Computed values

Crystal; Symmetry; Functional; Result
HfO2: monoclinic HfO2 with 3 H added, in charge state +1, structure 271540; -; PBEsol; E − E_initial 0.16 eV
monoclinic TlKF2; P2_1/m, monoclinic; r2SCAN+rVV10; volume 19.7 Å³/atom